r²SCAN-D4//ωB97X-D3(BJ) predicts that O atom elimination from RuO2F2 upon gas-phase electron capture to leave the RuOF2⁻ anion (remark: not checked against measurements) has a thermodynamic threshold energy at 0 K of 1.73 eV.
PBE0-D3(BJ)//ωB97X-D3(BJ) gives the gas-phase dissociative ionization e⁻ + AgCl(N2) → Ag(N2)⁺ + Cl + 2 e⁻ (remark: not checked against measurements) a thermodynamic threshold energy at 0 K of 10.65 eV.
PBE0-D3(BJ)//ωB97X-D3(BJ) predicts that the gas-phase dissociative electron attachment e⁻ + C2H5I → C2H5 + I⁻ (parent molecule: iodoethane) (remark: not checked against measurements) has a thermodynamic threshold energy at 0 K of -0.64 eV.
PBE0-D3(BJ)//ωB97X-D3(BJ) gives the gas-phase dissociative ionization e⁻ + W(CO)3(PH3) → W(CO)2(PH3)⁺ + CO + 2 e⁻ (remark: not checked against measurements; a ground state's spin is unsure) a thermodynamic threshold energy at 0 K of 9.66 eV.
ωB97M-V//ωB97X-D3(BJ) predicts that the gas-phase dissociative ionization e⁻ + RuMeCl3 → RuCl3 + CH3⁺ + 2 e⁻ (remark: not checked against measurements; a ground state's spin is unsure) has a thermodynamic threshold energy at 0 K of 11.78 eV.
B2GP-PLYP-D3(BJ)//ωB97X-D3(BJ) gives the gas-phase dissociative ionization e⁻ + CoClBr2 → CoClBr + Br⁺ + 2 e⁻ (remark: not checked against measurements) a thermodynamic threshold energy at 0 K of 12.90 eV.
B2GP-PLYP-D3(BJ)//ωB97X-D3(BJ) predicts that the gas-phase dissociative electron attachment e⁻ + RuOF → RuF + O⁻ (remark: not checked against measurements; a ground state's spin is unsure; spin-contaminated) has a thermodynamic threshold energy at 0 K of 3.98 eV.
B2GP-PLYP-D3(BJ)//ωB97X-D3(BJ) predicts that the gas-phase dissociative electron attachment e⁻ + InHI2 → InHI⁻ + I (remark: not checked against measurements) has a thermodynamic threshold energy at 0 K of 0.53 eV.
B2GP-PLYP-D3(BJ)//ωB97X-D3(BJ) predicts that the gas-phase EI fragmentation pathway HNO + e⁻ → NH + O⁺ + 2e⁻ (remark: not checked against measurements) has a thermodynamic threshold energy at 0 K of 18.51 eV.
PBE0-D3(BJ)//ωB97X-D3(BJ) predicts that the gas-phase ion-pair formation e⁻ + Mo(OMe)4 → Mo(OMe)3⁺ + OCH3⁻ + e⁻ (remark: not checked against measurements; a ground state's spin is unsure) has a thermodynamic threshold energy at 0 K of 8.14 eV.
CCSD(T)//ωB97X-D3(BJ) predicts that the gas-phase dissociative electron attachment e⁻ + InMe3(C2H4) → InMe2(C2H4)⁻ + CH3 (remark: not checked against measurements) has a thermodynamic threshold energy at 0 K of 1.75 eV.
B2GP-PLYP-D3(BJ)//ωB97X-D3(BJ) predicts that ion-pair production in the gas phase (e + HfFCl3 → HfCl3⁺ + F⁻ + e) (remark: not checked against measurements) has a thermodynamic threshold energy at 0 K of 11.25 eV.